Ag2ZnGeS2Se2 (Fmm2) was studied in r2SCAN, where its volume per atom equals 23 Å3/atom.

Within SCAN+rVV10, TiSi4C5 (P3m1) is found to have a formation enthalpy of -0.3 eV atom⁻¹.

Within HSE06, Cd2MgSeTe2 (P3m1) is found to have a computed lowest direct bandgap of 1.383 eV.

Within OFR2, Ti2NSb (P63/mmc) is found to have a volume per atom of 14 Å3/atom.

Within PBEsol, ordered In0.25Al0.75As (I4/mmm) is found to have a volume per atom of 19 Å3/atom.

Ca3In2As4 (C2/m) was studied in SOGGA11, where its electron effective mass m* equals 0.33 m₀.

Within GLLB-SC, MgC2 (P42/mnm) is found to have a computed energy band gap of 4.4 eV.

Na2Ni3Se4 (Fmmm) was studied in PBEsol, where its volume per atom equals 20 Å3/atom.